Formula; Space group; Case; Theory; net spin moment [μB per atom]; experiment
Bh-ordered CoPt; -; (11-20) facet, slab thickness = 8.0 Å; PBEsol; 1.16; -
BaMn2P2; I4/mmm; (101) surface, 3.6 Å film; PBEsol; 1.19; -
Pt2Ni2Pd; Cm; -; rSCAN; 0.57; -
RhCo2; -; (001)-oriented film, film thickness ~12 Å, {110}-oriented with respect to the parent cubic axes; PBE; 1.38; -
TiVO4; #113; (100) facet, slab thickness = 9.1 Å; vdW-DF-cx; 0.17; -
PtNi2; P21/m; (010) surface, 6.7 Å film; PBE; 0.65; -
L12 Fe3Ni; #221; -; PBE; 2.07; -
NiBr2; #166; ultrathin sheet, 3 ML; HSE03; 0.67; -
SbTiO3; #160; (11-20) facet, slab thickness = 8.5 Å; PBEsol; 0.17; -
MnAu2; I4/mmm; (001) surface, 4.3 Å film; PBE; 1.49; -
CoFe; -; (010)-oriented film, ~10 Å slab cut parallel to {110} of the cubic parent structure, with Cu occupying the outermost Fe sites; PBEsol; 1.65; -
L10 FePt; -; (110) facet, slab thickness = 3.8 Å; PBE; 1.78; -
Fe3Ni2; #166; (0001) facet, slab thickness = 8.1 Å; r2SCAN; 2.12; -
TiNbO4; I-4m2; (100) surface, 7.9 Å film; PBE; 0.00; -
face-centered cubic Co; -; -; WC; 1.63; saturation moment per atom = 1.7 μB (fcc, approximate value)
Fe5Pt3Ni4; #6; -; PBEsol; 1.42; -